DFT results

orthorhombic Sn4NiPr2 (space group Pnma); DFT (r2SCAN); imaginary part of the interband dielectric function averaged over 800–2500 nm 35.8; average C_abs/V of a small sphere in water (λ = 700–1350 nm) 5.6 μm² per μm³; average C_abs/V of a small sphere in water (λ = 400–700 nm) 14.3 μm² per μm³
trigonal GaIn2Pd2 (space group P-3m1); DFT (r2SCAN); imaginary part of the interband dielectric function averaged over 800–2500 nm 19.0; average C_abs/V of a small sphere in water (λ = 700–1350 nm) 6.0 μm² per μm³; average C_abs/V of a small sphere in water (λ = 400–700 nm) 15.2 μm² per μm³
cubic AlMo2Nb (space group Fm-3m); DFT (r2SCAN); imaginary part of the interband dielectric function averaged over 800–2500 nm 47.6; average C_abs/V of a small sphere in water (λ = 700–1350 nm) 4.6 μm² per μm³; average C_abs/V of a small sphere in water (λ = 400–700 nm) 10.3 μm² per μm³
hexagonal Sc2TeS (space group P63/mmc); DFT (r2SCAN); imaginary part of the interband dielectric function averaged over 800–2500 nm 29.5; average C_abs/V of a small sphere in water (λ = 700–1350 nm) 8.1 μm² per μm³; average C_abs/V of a small sphere in water (λ = 400–700 nm) 25.7 μm² per μm³
hexagonal Ni2SbTe2 (space group P63/mmc); DFT (r2SCAN); imaginary part of the interband dielectric function averaged over 800–2500 nm 29.4; average C_abs/V of a small sphere in water (λ = 700–1350 nm) 4.9 μm² per μm³; average C_abs/V of a small sphere in water (λ = 400–700 nm) 15.5 μm² per μm³
tetragonal Zn2Lu3Ca2N5 (space group I4/mmm); DFT (r2SCAN); imaginary part of the interband dielectric function averaged over 800–2500 nm 7.8; average C_abs/V of a small sphere in water (λ = 700–1350 nm) 17.4 μm² per μm³; average C_abs/V of a small sphere in water (λ = 400–700 nm) 13.5 μm² per μm³
orthorhombic Ru3TiO8 (space group Immm); DFT (r2SCAN); imaginary part of the interband dielectric function averaged over 800–2500 nm 14.3; average C_abs/V of a small sphere in water (λ = 700–1350 nm) 9.4 μm² per μm³; average C_abs/V of a small sphere in water (λ = 400–700 nm) 15.7 μm² per μm³
YGe3 (space group Cmcm); DFT (r2SCAN); imaginary part of the interband dielectric function averaged over 800–2500 nm 42.1; average C_abs/V of a small sphere in water (λ = 700–1350 nm) 3.1 μm² per μm³; average C_abs/V of a small sphere in water (λ = 400–700 nm) 14.9 μm² per μm³
tetragonal Ti2Ba2O5 (space group P4/mmm); DFT (r2SCAN); imaginary part of the interband dielectric function averaged over 800–2500 nm 13.2; average C_abs/V of a small sphere in water (λ = 700–1350 nm) 19.2 μm² per μm³; average C_abs/V of a small sphere in water (λ = 400–700 nm) 14.8 μm² per μm³
cubic RuMgCa4 (space group F-43m); DFT (r2SCAN); imaginary part of the interband dielectric function averaged over 800–2500 nm 43.6; average C_abs/V of a small sphere in water (λ = 700–1350 nm) 5.2 μm² per μm³; average C_abs/V of a small sphere in water (λ = 400–700 nm) 32.6 μm² per μm³
tetragonal WTiMg2N4 (space group I-4m2); DFT (r2SCAN); imaginary part of the interband dielectric function averaged over 800–2500 nm 6.1; average C_abs/V of a small sphere in water (λ = 700–1350 nm) 11.6 μm² per μm³; average C_abs/V of a small sphere in water (λ = 400–700 nm) 20.7 μm² per μm³
Bi9Te (space group Pmma); r2SCAN+rVV10; imaginary part of the interband dielectric function averaged over 800–2500 nm 76.8; average C_abs/V of a small sphere in water (λ = 700–1350 nm) 1.7 μm² per μm³; average C_abs/V of a small sphere in water (λ = 400–700 nm) 6.1 μm² per μm³
hexagonal RuTiGe (space group P-62m); DFT (r2SCAN); imaginary part of the interband dielectric function averaged over 800–2500 nm 27.7; average C_abs/V of a small sphere in water (λ = 700–1350 nm) 4.1 μm² per μm³; average C_abs/V of a small sphere in water (λ = 400–700 nm) 10.1 μm² per μm³
Li2PtIn (space group F-43m); DFT (r2SCAN); imaginary part of the interband dielectric function averaged over 800–2500 nm 24.5; average C_abs/V of a small sphere in water (λ = 700–1350 nm) 2.0 μm² per μm³; average C_abs/V of a small sphere in water (λ = 400–700 nm) 37.1 μm² per μm³
tetragonal Re2Zr13 (space group I4/m); DFT (r2SCAN); imaginary part of the interband dielectric function averaged over 800–2500 nm 51.3; average C_abs/V of a small sphere in water (λ = 700–1350 nm) 4.9 μm² per μm³; average C_abs/V of a small sphere in water (λ = 400–700 nm) 12.9 μm² per μm³
Na2Mg2Zn15 (space group R-3m); DFT (r2SCAN); imaginary part of the interband dielectric function averaged over 800–2500 nm 71.0; average C_abs/V of a small sphere in water (λ = 700–1350 nm) 2.3 μm² per μm³; average C_abs/V of a small sphere in water (λ = 400–700 nm) 8.8 μm² per μm³
tetragonal AlMn2 (space group I4/mmm); DFT (r2SCAN); imaginary part of the interband dielectric function averaged over 800–2500 nm 28.8; average C_abs/V of a small sphere in water (λ = 700–1350 nm) 4.7 μm² per μm³; average C_abs/V of a small sphere in water (λ = 400–700 nm) 14.4 μm² per μm³
orthorhombic Zr3GeO (space group Cmcm); DFT (r2SCAN); imaginary part of the interband dielectric function averaged over 800–2500 nm 35.5; average C_abs/V of a small sphere in water (λ = 700–1350 nm) 5.6 μm² per μm³; average C_abs/V of a small sphere in water (λ = 400–700 nm) 15.9 μm² per μm³
δ′-Ti2N; DFT (r2SCAN); imaginary part of the interband dielectric function averaged over 800–2500 nm 35.5; average C_abs/V of a small sphere in water (λ = 700–1350 nm) 4.7 μm² per μm³; average C_abs/V of a small sphere in water (λ = 400–700 nm) 16.0 μm² per μm³
triclinic NbTa5Ti6N14 (space group P1); DFT (r2SCAN); imaginary part of the interband dielectric function averaged over 800–2500 nm 54.3; average C_abs/V of a small sphere in water (λ = 700–1350 nm) 3.0 μm² per μm³; average C_abs/V of a small sphere in water (λ = 400–700 nm) 32.2 μm² per μm³
triclinic Ta5Ti8N15 (space group P-1); DFT (r2SCAN); imaginary part of the interband dielectric function averaged over 800–2500 nm 52.5; average C_abs/V of a small sphere in water (λ = 700–1350 nm) 3.8 μm² per μm³; average C_abs/V of a small sphere in water (λ = 400–700 nm) 33.3 μm² per μm³
Cu2PtSc3O6 (space group P-3m1); DFT (r2SCAN); imaginary part of the interband dielectric function averaged over 800–2500 nm 2.3; average C_abs/V of a small sphere in water (λ = 700–1350 nm) 8.3 μm² per μm³; average C_abs/V of a small sphere in water (λ = 400–700 nm) 6.9 μm² per μm³
CuSF (space group P-1); DFT (r2SCAN); imaginary part of the interband dielectric function averaged over 800–2500 nm 16.7; average C_abs/V of a small sphere in water (λ = 700–1350 nm) 18.8 μm² per μm³; average C_abs/V of a small sphere in water (λ = 400–700 nm) 25.4 μm² per μm³
orthorhombic SnPr2Sb4 (space group Immm); DFT (r2SCAN); imaginary part of the interband dielectric function averaged over 800–2500 nm 25.7; average C_abs/V of a small sphere in water (λ = 700–1350 nm) 5.9 μm² per μm³; average C_abs/V of a small sphere in water (λ = 400–700 nm) 16.3 μm² per μm³